First-principles data

Formula, Symmetry, Case, Theory, Remark, Result
rhombohedral RuCu₃O₆, No. 148, -, PBEsol+DMFT, -, maximum long-time d-shell magnetic moment in the paramagnetic phase 1.621 μ_B; largest unscreened (instantaneous) d-shell local moment 2.249 μ_B
Eu2O2S, P-3m1, "(10-11) surface, 8.9 Å film", SevenNet-0 (machine-learned potential), -, surface formation energy 0.95 J m⁻²
orthorhombic HfZr₂TiO₈, No. 21, -, DFT (PBEsol), -, formation energy -3.43 eV atom⁻¹
C15 TaV₂, -, "substitutional zinc on the vanadium site, on 1 of 16 sublattice sites", DFT (PBEsol), -, electronic DOS in a window of about ±0.4 eV centered on the Fermi energy 0.945 states/eV per atom
rhombohedral Ti₂Fe₃As₂, No. 160, "neutral titanium vacancy (11-fold site), supercell size: 28 atoms", r2SCAN meta-GGA, "doubtful: the moment doesn't fit the electron count, so bands are partly filled on this k-mesh", total spin moment per cell 16.57 μ_B; maximum site-projected spin moment 2.541 μ_B
Pd5HgSe, P4/mmm, "Cl substituting for Se, 1 in 4", PBEsol+DMFT, -, maximum long-time d-shell magnetic moment in the paramagnetic phase 0.025 μ_B; largest unscreened (instantaneous) d-shell local moment 0.684 μ_B
tetragonal LaRh₂Si₂N, No. 139, -, HSE06 hybrid DFT, doubtful: it includes the strain energy of another functional's geometry, formation energy -1.33 eV atom⁻¹
tetragonal Y₂Ir₄Ge₃Si, No. 115, "neutral iridium vacancy (site 1 of 3), 30-atom cell, chemical potentials of the pure elements", PET-MAD-S 1.6 (machine-learned potential), -, formation energy E_f 1.44 eV
rhombohedral Al₈PAs₇, No. 146, "neutral phosphorus self-interstitial, supercell size: 64 atoms", CAM-B3LYP, -, computed largest Eg near the Fermi energy 3.271 eV; computed highest occupied to lowest unoccupied eigenvalue gap 3.271 eV; total spin moment per cell 1 μ_B; maximum site-projected spin moment 0.230 μ_B
HfTaSnSe6, Cm, "neutral H interstitial, 27-atom cell, from the pure elements", r²SCAN+D3(BJ), doubtful: it includes the strain energy of another functional's geometry, formation energy E_f 0.46 eV
B20 NiSi, -, "substitutional cobalt on the silicon site, on 1 of 16 sublattice sites", r2SCAN meta-GGA, -, length of lattice vector a 4.459 Å; average bond length at the dopant site (7 nearest neighbors) 2.497 Å; change in average atomic volume -0.368 %
FeCuSb2Te2, Pmc21, -, HSE06 hybrid DFT, not the ground state, V/N 29.4 Å³ per atom